First-principles data

Task: estimate the DFT-r2SCAN result for Zr3Pt3Sb4 [I-43d, cubic].
Answer: splitting of the top two valence bands 0.00 eV

Q: What does r²SCAN+rVV10 give for Cs3Rb2NaAs2 [P3m1, trigonal]?
A: The splitting of the top two valence bands is 0.02 eV.

Task: estimate the r²SCAN+U result for LiCo(CO3)2 [R-3, rhombohedral].
Answer: splitting of the top two valence bands 0.01 eV

Task: estimate the DFT-r2SCAN result for BaSc2F8 [C2/m, monoclinic].
Answer: splitting of the top two valence bands 0.29 eV

Q: What does DFT-r2SCAN give for Na2MgSn [P6_3/mmc, hexagonal]?
A: The splitting of the top two valence bands is 0.00 eV.

Q: What does DFT-r2SCAN give for Cu2BeSiSe4 [I-42m, tetragonal]?
A: The splitting of the top two valence bands is 0.00 eV.

Task: estimate the r²SCAN+rVV10 result for LaAsOSe2 [P4/nmm, tetragonal].
Answer: splitting of the top two valence bands 0.00 eV

Q: What does r²SCAN+rVV10 give for Hg3SiSe2F6 [P-3m1, trigonal]?
A: The splitting of the top two valence bands is 0.00 eV.